formula, case, theory, remark, "log10 of the net rate per site in s⁻¹ at 150 °C, ignoring competing reactions", "log10 of the net rate per site in s⁻¹ at 250 °C, ignoring competing reactions", "log10 of the net rate per site in s⁻¹ at 350 °C, ignoring competing reactions", "log10 of the net rate per site in s⁻¹ at 450 °C, ignoring competing reactions"
clean copper (111) surface, "reaction SiPh(OMe)3 → SiPh(OMe)2* + OMe* (SiPh(OMe)3 = trimethoxy(phenyl)silane), 1.48 nm² periodic slab, gas held at 10 Pa", transition-state theory on rev-vdW-DF2//r2SCAN+rVV10, "this method missed its lab check on sticking probabilities; the product can fall back, so it assumes a further step that takes 1 s", -14.3, -14.6, -14.7, -14.7
"SiO2 (amorphous, dried, strained exposed Si, 1.4 free OH/nm²)", "reaction SiCl4 → SiCl3* + Cl*, 1.45 nm² periodic slab, gas held at 10 Pa", transition-state theory on ωB97M-V//r2SCAN+rVV10, r2SCAN+rVV10 missed its lab check on sticking probabilities; one patch of a glass that a learned potential made; the slab has a lower form; with estimated vibrations, -5.5, -4.5, -3.8, -3.3